crystal, case, functional, combined IAO charge of all outer-sphere H2O molecules [e]
[Cu(CHO2)(H2O)3] in water, "tetrahedral, singlet, ligand bound by 1 carboxyl O; ligand, in any protonation state: formate", ωB97M-V/SMD//B3LYP-D4 with 12 explicit outer waters, 0.00
aqueous [CrF4(OH)(H2O)]²⁻, "octahedral, quartet", ωB97M-V/SMD//B3LYP-D4 with 12 explicit outer waters, -0.50
[SbCl2(OH)(H2O)] in water, "sawhorse structure, 2S + 1 = 1", ωB97M-V/SMD//B3LYP-D4 with 12 explicit outer waters, 0.04
[Ge(C4H4O6)(OH)3(H2O)]− in water, "octahedral, singlet, ligand bound by 1 alcohol O and 1 carboxyl O, protonated at alcohol O and carboxyl O; ligand, in any protonation state: L-tartrate", ωB97M-V/SMD//B3LYP-D4 with 12 explicit outer waters, -0.22
[Ru(NO3)(H2O)5]⁺ in aqueous solution, "octahedral, singlet, ligand bound by 1 O; ligand, in any protonation state: nitrate", ωB97M-V/SMD//B3LYP-D4 with 12 explicit outer waters, 0.42
[MoF2(OH)(H2O)3] in water, "quartet state, octahedral geometry", ωB97M-V/SMD//B3LYP-D4 with 12 explicit outer waters, 0.09
[Ge(C2H4NO2)(OH)4]− in water, "octahedral, singlet, ligand bound by 1 amine N and 1 carboxyl O; ligand, in any protonation state: glycinate", ωB97M-V/SMD//B3LYP-D4 with 12 explicit outer waters, -0.48
[Cu(N2H4)(H2O)5]2+ in water, "octahedral, doublet, ligand bound by 1 amine N; ligand, in any protonation state: hydrazine", ωB97M-V/SMD//B3LYP-D4 with 12 explicit outer waters, 0.45
[Hg(C2H5NO2)(OH)(H2O)]⁺ in aqueous solution, "seesaw, singlet, ligand bound by 1 amine N and 1 carboxyl O, protonated at carboxyl O; ligand, in any protonation state: glycinate", ωB97M-V/SMD//B3LYP-D4 with 12 explicit outer waters, 0.14
aqueous [Ta(C2H2O3)(OH)3(H2O)], "octahedral, singlet, ligand bound by 1 alcohol O and 1 carboxyl O; ligand, in any protonation state: glycolate", ωB97M-V/SMD//B3LYP-D4 with 12 explicit outer waters, 0.17
[RuO2F2(H2O)2] in water, "octahedral structure, 2S + 1 = 3", ωB97M-V/SMD//B3LYP-D4 with 12 explicit outer waters, 0.33
[Y(NH3)(H2O)7]³⁺(aq), "square antiprism, S = 0", ωB97M-V/SMD//B3LYP-D4 with 12 explicit outer waters, 0.68